{"formula": "GeAsSe", "case": "neutral v_As in a sheet, 24-atom supercell, elemental reference states", "xc": "PBE+D3(BJ)", "remark": "doubtful: it includes the strain energy of another functional's geometry", "formation energy [eV]": 1.48}
{"formula": "AlGaO₃", "sg": "R3c, rhombohedral", "case": "neutral v_Al, 40-atom supercell, elemental reference states", "xc": "PBE+D3(BJ)", "remark": "doubtful: it includes the strain energy of another functional's geometry", "formation energy [eV]": 12.11}
{"formula": "GeSi3O8", "sg": "Pmmm", "case": "neutral O vacancy (site 3 of 4), 36-atom cell, from the pure elements", "xc": "SevenNet-0 (machine-learned potential)", "formation energy [eV]": 4.82}
{"formula": "Zn₂SSe", "sg": "C222, orthorhombic", "case": "neutral v_Zn, +0.75% biaxial strain in the (110) plane (cubic {100}), 32-atom supercell, referenced to the pure elements", "xc": "PBE", "formation energy [eV]": 3.54}